IrPtSi2(100) slab in Pmn2_1, 3.5 Å thick | GGA-PBE (remark: doubtful: it includes the strain energy of another functional's geometry) | surface energy σ: 1.48 J/m2